- Co2NiSi3 (P-3m1): PBE density of states within about 0.2 eV of the Fermi energy 0.477 states/eV per atom
- Ni6BSi2 (P-62m), (0001) in-plane biaxial strain of +0.5%: rSCAN density of states within about 0.2 eV of the Fermi energy 0.441 states/eV per atom